Simulation summary

Within PBEsol+DMFT, Mn3AsCl2Br (Pm) ((010) in-plane biaxial strain of -1.5%) is found to have a maximum long-time d-shell magnetic moment in the paramagnetic phase of 4.829 Bohr magnetons and a largest equal-time local magnetic moment of any d shell of 4.847 Bohr magnetons.
Within PBEsol+DMFT, Co4Pd3Fe2 (C2/m) is found to have a maximum long-time d-shell magnetic moment in the paramagnetic phase of 2.483 Bohr magnetons and a largest equal-time local magnetic moment of any d shell of 2.743 Bohr magnetons.
Cu2MnGeS4 (I-42m) was studied in PBEsol+DMFT, where its maximum long-time d-shell magnetic moment in the paramagnetic phase equals 4.757 Bohr magnetons and its largest equal-time local magnetic moment of any d shell equals 4.784 Bohr magnetons.
1T-VS2 (P-3m1) was studied in PBEsol+DMFT, where its maximum long-time d-shell magnetic moment in the paramagnetic phase equals 0.358 Bohr magnetons, its largest equal-time local magnetic moment of any d shell equals 1.820 Bohr magnetons and its quasiparticle mass renormalization equals 1.367.
Within PBEsol+DMFT, RhCo6 (C2/m) (+0.5% biaxial strain in the (001) plane) is found to have a maximum long-time d-shell magnetic moment in the paramagnetic phase of 0.887 Bohr magnetons, a largest equal-time local magnetic moment of any d shell of 1.672 Bohr magnetons and a quasiparticle mass renormalization of 2.404.
Gd6CoTe2 (P-62m) was studied in PBEsol+DMFT, where its maximum long-time d-shell magnetic moment in the paramagnetic phase equals 0.176 Bohr magnetons, its largest equal-time local magnetic moment of any d shell equals 1.460 Bohr magnetons and its quasiparticle mass renormalization equals 1.057.
Within PBEsol+DMFT, Ni3B2 (P4/mbm) (6 GPa) is found to have a maximum long-time d-shell magnetic moment in the paramagnetic phase of 0.083 Bohr magnetons, a largest equal-time local magnetic moment of any d shell of 1.049 Bohr magnetons and a quasiparticle mass renormalization of 1.262.
Fe4CoBi4 (I4/m) was studied in PBEsol+DMFT, where its maximum long-time d-shell magnetic moment in the paramagnetic phase equals 1.982 Bohr magnetons, its largest equal-time local magnetic moment of any d shell equals 2.440 Bohr magnetons and its quasiparticle mass renormalization equals 4.108.
Within PBEsol+DMFT, BaRu2AsP (I4mm) is found to have a maximum long-time d-shell magnetic moment in the paramagnetic phase of 0.031 Bohr magnetons, a largest equal-time local magnetic moment of any d shell of 1.450 Bohr magnetons and a quasiparticle mass renormalization of 1.109.
Within PBEsol+DMFT, Co2Pd2Ni3 (Cm) (applied [010]–[100] shear of +3%) is found to have a maximum long-time d-shell magnetic moment in the paramagnetic phase of 1.608 Bohr magnetons and a largest equal-time local magnetic moment of any d shell of 1.876 Bohr magnetons.
MnRu2PtNi4 (P4/mmm) (in the unit cell of MnCo2PtNi4) was studied in PBEsol+DMFT, where its maximum long-time d-shell magnetic moment in the paramagnetic phase equals 1.851 Bohr magnetons, its largest equal-time local magnetic moment of any d shell equals 2.681 Bohr magnetons and its quasiparticle mass renormalization equals 2.024.
Within PBEsol+DMFT, Sc5OsPd4 (P4/mmm) is found to have a maximum long-time d-shell magnetic moment in the paramagnetic phase of 0.002 Bohr magnetons, a largest equal-time local magnetic moment of any d shell of 0.740 Bohr magnetons and a quasiparticle mass renormalization of 1.005.
Within PBEsol+DMFT, LaNiSb (P63/mmc) is found to have a maximum long-time d-shell magnetic moment in the paramagnetic phase of 0.051 Bohr magnetons, a largest equal-time local magnetic moment of any d shell of 0.967 Bohr magnetons and a quasiparticle mass renormalization of 1.151.
Within PBEsol+DMFT, C10H12Br2CuN4O2 (P-1) (2 GPa) is found to have a maximum long-time d-shell magnetic moment in the paramagnetic phase of 0.098 Bohr magnetons, a largest equal-time local magnetic moment of any d shell of 0.416 Bohr magnetons and a quasiparticle mass renormalization of 1.059.
Within PBEsol+DMFT, BaTiP2 (R-3m) (on the lattice of BaHfP2) is found to have a maximum long-time d-shell magnetic moment in the paramagnetic phase of 0.028 Bohr magnetons, a largest equal-time local magnetic moment of any d shell of 1.463 Bohr magnetons and a quasiparticle mass renormalization of 1.068.
Within PBEsol+DMFT, Ti3SiO (Pm-3m) is found to have a maximum long-time d-shell magnetic moment in the paramagnetic phase of 0.359 Bohr magnetons, a largest equal-time local magnetic moment of any d shell of 1.637 Bohr magnetons and a quasiparticle mass renormalization of 1.381.
Within PBEsol+DMFT, CoPdPt (Imm2) is found to have a maximum long-time d-shell magnetic moment in the paramagnetic phase of 1.615 Bohr magnetons, a largest equal-time local magnetic moment of any d shell of 1.916 Bohr magnetons and a quasiparticle mass renormalization of 3.316.
AlB2-type NbB2 (biaxially strained by +3.6% in the (10-10) plane, cell otherwise fixed) was studied in PBEsol+DMFT, where its maximum long-time d-shell magnetic moment in the paramagnetic phase equals 0.095 Bohr magnetons, its largest equal-time local magnetic moment of any d shell equals 1.683 Bohr magnetons and its quasiparticle mass renormalization equals 1.077.
Within PBEsol+DMFT, MgLaFe2Sb2 (P-3m1) is found to have a maximum long-time d-shell magnetic moment in the paramagnetic phase of 1.296 Bohr magnetons, a largest equal-time local magnetic moment of any d shell of 2.057 Bohr magnetons and a quasiparticle mass renormalization of 2.520.
Within PBEsol+DMFT, 3R-MoSe2 (R3m) (-2% uniaxial deformation along [0001]) is found to have a maximum long-time d-shell magnetic moment in the paramagnetic phase of 0.000 Bohr magnetons and a largest equal-time local magnetic moment of any d shell of 1.748 Bohr magnetons.
CoPd4Ni8 (C2/m) was studied in PBEsol+DMFT, where its maximum long-time d-shell magnetic moment in the paramagnetic phase equals 1.681 Bohr magnetons and its largest equal-time local magnetic moment of any d shell equals 1.904 Bohr magnetons.
MnRh5Cu2 (I4/mmm) ((100) in-plane biaxial strain of -0.8%) was studied in PBEsol+DMFT, where its maximum long-time d-shell magnetic moment in the paramagnetic phase equals 3.185 Bohr magnetons and its largest equal-time local magnetic moment of any d shell equals 3.483 Bohr magnetons.
Within PBEsol+DMFT, Sc3CoZn2 (P4/mmm) is found to have a maximum long-time d-shell magnetic moment in the paramagnetic phase of 0.340 Bohr magnetons, a largest equal-time local magnetic moment of any d shell of 1.470 Bohr magnetons and a quasiparticle mass renormalization of 1.251.
Within PBEsol+DMFT, CoIr2Pd3 (R32) is found to have a maximum long-time d-shell magnetic moment in the paramagnetic phase of 1.228 Bohr magnetons, a largest equal-time local magnetic moment of any d shell of 1.760 Bohr magnetons and a quasiparticle mass renormalization of 1.885.